Calculated properties

crystal & space group & system & method & remark & result \\
\hline
F-43m ZnSe containing 3.4×10²⁰ cm⁻³ of N_Se defects (1.56% of Se sites) & - & neutral dopants arranged periodically, fixed undoped r2SCAN cell, without spin-orbit interaction & LAK on r2SCAN geometries & the same calculation in HSE06 missed its lab check & calculated change in the band gap (undoped host with as many holes in jellium) 0.006 eV; rise of the absorption edge (undoped host with as many holes in jellium) 0.185 eV; optical effective mass (undoped host with as many holes in jellium) 0.704 m_e; unscreened plasma energy (undoped host with as many holes in jellium) 0.820 eV \\
AlN (wurtzite, overall cation-site occupancy: Mg 25%, Hf 25%, dopants in full columns along c) & - & no external stress, supercell composition Al24Mg12Hf12N48 & r2SCAN+rVV10 & - & mean Bader charge of Al 2.50 e; mean Bader charge of Mg 1.70 e; mean Bader charge of Hf 2.34 e; mean Bader charge of N -2.26 e \\
SiHCl2 adsorbed on the Si-terminated Mo3Si(110) surface pre-covered by 17.7 Mo nm⁻² & - & periodic surface cell of 1.35 square nanometres & RPBE//rev-vdW-DF2 & the same calculation in rev-vdW-DF2 missed its lab check on clean surfaces; an adsorbed state may be short-lived & formation energy (against HCl(g), SiH4(g) and H2(g)) -3.28 eV; change in adsorption energy from the clean surface (positive if weaker) -1.26 eV \\
Na-substituted CaTiO3 perovskite (2 Na replacing Ca, 1 O vacancy, 8-f.u. cell) & - & energetically preferred among sampled configurations, mechanically free, P1 structure & r2SCAN+rVV10 & not checked against measurements & largest displacement of O from its ideal site 0.69 Å \\
amorphous mixed oxide of indium, gallium and zinc in the atomic proportions 3:2:1 & - & In atom (neighbours O at 2.04, 2.10, 2.10, 2.12, 2.37 and 2.50 Å; nearest metal Zn at 3.05 Å; 2.33 Å from the defect) at interstitial H (charge +1; as a hydroxyl; nearest metals In at 2.3 Å, In at 2.5 Å, In at 2.6 Å, Zn at 2.7 Å and In at 2.8 Å) & LAK on r2SCAN geometries & such values missed their lab check, which had only other elements; a learned potential made the glass & quadrupole coupling C_Q of ¹¹⁵In -229 MHz; field-gradient asymmetry η 0.89 \\
Ta(CH3)2(NH)Cl adsorbed on N-terminated ε-TaN(10-11) & - & - & optB88-vdW//rev-vdW-DF2 & the same calculation in rev-vdW-DF2 missed its lab check; some starts fell apart, so it may be short-lived & formation energy (against Ta(s), CH4(g), HCl(g), NH3(g) and H2(g)) -3.84 eV \\
wurtzite GaN & - & F(i)–Ge(Ga) complex, charge +1, spin 1/2, about C1 symmetry, nucleus: Ge with 4 N at 1.89 to 1.91 Å, part of the defect, 4.11 Å from the atom with the most spin & DD-PBE0 on HSE06 geometries & this charge is never the stable one & quadrupole coupling eQVzz/h of ⁷³Ge -12.3 MHz; net spin on the atom (in its Voronoi cell) 0.000 electrons \\
interstitial O in non-crystalline In-Ga oxide of metal ratio In:Ga = 1:5 & - & site whose q = 0 relaxed structure is a peroxide, cation distances 2.00 Å (Ga) and 2.02 Å (Ga) for one O, 1.86 Å (Ga) and 2.52 Å (In) for the other & r2SCAN & a learned potential made the glass; not checked against measurements, and a related check on crystals missed; a single hole may be bound too weakly; one site in one model; includes a lasting rearrangement of the glass & transition level above valence band (-1/-2) 0.63 eV \\
diamond cubic Si & Fd-3m & Ga on Si's site next to Te on Si's site, net spin 0 μB at charge +1 and 1 μB at charge 0 & HSE06 & depends on the cell's size; such energies were too low in their lab check & vertical photoionization energy (electron release from charge 0) 0.08 eV; vertical emission energy if radiative (hole capture at charge 0) 1.06 eV; vertical photoionization energy (hole release from charge +1) 1.10 eV \\
amorphous indium-zinc oxide (2:1 In:Zn) & - & In atom (bonded to 6 O; 2.75 Å from the defect) at interstitial H (charge +1; as a hydroxyl; nearest metals Zn at 2.4 Å, Zn at 2.5 Å, Zn at 2.5 Å, In at 2.8 Å and Zn at 2.9 Å) & LAK on r2SCAN geometries & such values missed their lab check, which had only other elements; a learned potential made the glass; the sign means little, as η is near 1 & quadrupole coupling C_Q of ¹¹⁵In -271 MHz \\
β-Si3N4(0001) with 6.0 NH2 and 6.0 NH per nm² & - & etch step (*N)2HfF2 + HCl(g) → (*N)HfClF2 + *NH (HCl breaking the Hf-N back bond; once the site has reacted with 1 HF; Hf in place of the reacting Si atom; the site also has a dative bond to *NH; the site also has a dative bond to *NH2), 1.50 nm² cell & r2SCAN+rVV10 & a proton is already shared or passed in the adsorbed state & zero-point correction to the adsorption energy before reaction 0.16 eV \\
gas-phase reaction e + NbCl5(AsH3) → AsH3⁺ + NbCl5 + 2e & - & - & CCSD(T)//ωB97X-D3(BJ) & not checked against measurements & thermochemical threshold energy at 0 K 10.13 eV \\
HfO2 on Si(001) & - & Si atom (bonded to 1 O at 1.72 Å and 2 Si at 2.40 to 2.42 Å; 2.1 Å from the defect's centre; 0.3 Å into the Si from the interface) at an O vacancy with added 2 H (charge +2; 1.4 Å into the amorphous HfO2 from the interface) in a stack & HSE06 ΔSCF & atoms' shifts narrowly missed their lab check; one small model of the interface; the passivant doesn't stay bonded at the defect; the frozen core made Si's shifts 12% too large in test molecules & core-level Si 2p binding-energy shift (relative to the mean line inside the Si without the defect) 1.35 eV \\
Si dangling bond back-bonded to three O atoms near the Si(001)/SiO2 interface, model 2 & - & 2.6 Å into the amorphous SiO2 from interface 1, total charge 0, reaction: Si-F + H2O → Si-OH + HF & r2SCAN + transition-state theory with a kT/h prefactor & one path at one site in one model; not checked against measurements & log10 of the zero-point-corrected forward rate per second (at 125 °C) -5.0; log10 of the zero-point-corrected forward rate per second (at 400 °C) 2.6; log10 of the zero-point-corrected reverse rate per second (at 125 °C) 4.0; log10 of the zero-point-corrected reverse rate per second (at 400 °C) 7.8 \\
SiH3SiHSiH3 adsorbed on Si-terminated C54-TiSi2(111) precovered with 4.4 CH3CH(CH3)O per nm² & - & 1.36 nm² cell & rev-vdW-DF2 & this method missed its lab check on clean surfaces; the surface itself rearranges; an adsorbed state may be short-lived; the layer has a lower arrangement that the search missed; the search may have missed a lower arrangement of the layer & formation energy (against SiH4(g) and H2(g)) 1.13 eV; change in adsorption energy from the clean surface (positive if weaker) 1.87 eV \\
amorphous indium-zinc oxide (1:2 In:Zn) & - & O atom (bonded to 3 In at 2.10 to 2.13 Å), pristine structure from quench run 3 & r2SCAN with semicore states & such values missed their lab check; a learned potential made the glass & quadrupole coupling C_Q of ¹⁷O -5.63 MHz \\